Simulation summary

crystal; symmetry; case; theory; result; observed
BiCdO₂F; #2; -; DFT-r2SCAN; compression modulus 43 GPa; -
Hf₂Ta₃Ge₃C; #193; -; DFT-r2SCAN; average volume per atom 15.8 Å3/atom; -
VFeSb; #164; spin-restricted; DFT-PBE; ΔHf 0.09 eV atom⁻¹; -
In₄As₂Se₃; #156; -; r2SCAN+rVV10; net spin moment 0.00 Bohr magnetons per atom; -
MnFe₂O₂F₄; #60; -; r2SCAN+U+rVV10; "maximum atomic magnetic moment μ_max 4.23 Bohr magnetons; saturation magnetisation μ_0M_s 0.00 T; energy of the lowest non-ferromagnetic order relative to the ferromagnetic state -173 meV per magnetic atom"; -
BaLa₂MnS₅; #140; -; DFT-PBE; ΔHf -1.87 eV atom⁻¹; -
LiMn₃Fe₃P₄; #187; transition: Curie; PBE force theorem; "Curie–Weiss temperature from the magnetic force theorem 633 K; width of the magnon spectrum from force-theorem calculations 340 meV; magnon stiffness calculated with the force theorem 117 meV Å²"; -
O3-NaCrO₂; -; -; DFT-r2SCAN; ΔHf -2.29 eV atom⁻¹; formation enthalpy = -876.5 kJ/mol (hexagonal, 298 K)
ScMnFeGe; #216; -; DFT-r2SCAN; "maximum atomic magnetic moment μ_max 3.51 Bohr magnetons; saturation magnetisation μ_0M_s 0.85 T; abs((N_↑ − N_↓)/(N_↑ + N_↓)) at EF 33 %; energy of the lowest non-ferromagnetic order relative to the ferromagnetic state -37 meV per magnetic atom"; -
NOCl; Pnma; -; DFT-HSE06; computed smallest direct gap 3.18 eV; -
TiF3; C2/c; -; r2SCAN+U; "maximum atomic magnetic moment μ_max 0.72 Bohr magnetons; saturation magnetisation μ_0M_s 0.21 T; energy of the lowest non-ferromagnetic order relative to the ferromagnetic state 2 meV per magnetic atom"; -
Pt3PbBi4; P63/mmc; -; DFT-r2SCAN; ΔHf -0.21 eV atom⁻¹; -